We ran r2SCAN+rVV10 on Mo2N(001) [I41/amd] on SrTiN2(001) [P4/nmm] (remark: this method failed a lab check: work of separation) and found that its work of separation is 1.28 J/m2.
When Rh(111)/VN(001) (rock salt type) is calculated with r2SCAN+rVV10, the work of separation is 2.64 J/m2, the effective work of adhesion min(W_sep, 2γ_metal) is 2.64 J/m2, the Young contact angle θY is 91 ° and the interlayer distance at the interface is 2.02 angstrom.
When Sn(100)/LaInO3(001) (orthorhombic perovskite type) is calculated with r2SCAN+rVV10 (remark: this method failed a lab check: a work of adhesion's change between two substrates), the work of separation is 0.90 J/m2, the effective work of adhesion min(W_sep, 2γ_metal) is 0.90 J/m2 and the Young contact angle θY is 59 °.
We ran r2SCAN+rVV10 on MnF2(100) [P42/mnm] on LaScO3(001) [Pnma] and found that its work of separation is 1.97 J/m2, its minimum interfacial distance is 1.94 angstrom and its interface dipole is 0.99 eV.
When ZnF2(100) [P42/mnm] on CuBS2(103) [I-42d] is calculated with r2SCAN+rVV10, the work of separation is 0.63 J/m2, the minimum interfacial distance is 1.43 angstrom and the interface dipole is -0.39 eV.
We ran r2SCAN+rVV10 on NbB2(10-11) [P6/mmm] on CdSe(0001)A [P63mc] (remark: this method failed a lab check: work of separation) and found that its work of separation is 0.83 J/m2.
When Ca2SiO4(100) [Pnma] on ZnV2O6(001) [C2/m] is calculated with r2SCAN+rVV10, the work of separation is 1.31 J/m2, the minimum interfacial distance is 1.82 angstrom and the interface dipole is -2.32 eV.
When Nb(110)/LaOCl(001) (matlockite type) is calculated with r2SCAN+rVV10 (remark: this method failed a lab check: a work of adhesion's change between two substrates), the work of separation is 0.71 J/m2, the effective work of adhesion min(W_sep, 2γ_metal) is 0.71 J/m2 and the Young contact angle θY is 136 °.
We ran r2SCAN+rVV10 on Sb(0001)/TiN(110) (rock salt type) and found that its work of separation is 1.29 J/m2, its effective work of adhesion min(W_sep, 2γ_metal) is 0.60 J/m2, its Young contact angle θY is 0 ° and its interlayer distance at the interface is 2.51 angstrom.
When I4/mcm Ta2Si(112) on Pnma Ca2Ge(100) is calculated with r2SCAN+rVV10 (remark: this method failed a lab check: work of separation), the work of separation is 2.31 J/m2.
When ZrO2(210) [Pca21] on GaN(11-20) [P63mc] is calculated with r2SCAN+rVV10, the work of separation is 1.59 J/m2, the minimum interfacial distance is 1.91 angstrom and the interface dipole is -0.52 eV.
We ran r2SCAN+rVV10 on TaNi3(010) [Pmmn] on CdS(10-10) [P63mc] (remark: this method failed a lab check: work of separation) and found that its work of separation is 2.06 J/m2.